With r2SCAN with semicore states, we obtain for a Ga atom (bonded to 4 O at 1.84 to 1.88 Å) in InGaZnO4 quenched into the amorphous state at 270 K ps⁻¹ (undefected host, quenched structure no. 4) (remark: such values missed their lab check; a learned potential made the glass; the sign means little, as η is near 1) a nuclear quadrupole coupling constant C_Q of ⁷¹Ga of -8.6 MHz. With rev-vdW-DF2//r2SCAN+rVV10, we obtain for the reaction O-H* + SiPh(OMe)3 → O-SiPh(OMe)2* + MeOH (first ligand exchange) on amorphous SiO2 with 4.1×10¹⁴ OH/cm² (1.45 nm² surface cell) (remark: not checked against measurements; one patch of a glass that a learned potential made) an E_ads before reaction (negative = bound) of -1.38 eV, a reaction energy with both reactants and products at infinite separation of -0.84 eV, an E(separated products, best site found) − E(separated reactants) of -0.95 eV, an energy of the adsorbed products relative to the separated reactants, before desorption of -1.20 eV and an energy cost of desorbing the gaseous product from the surface of 0.35 eV.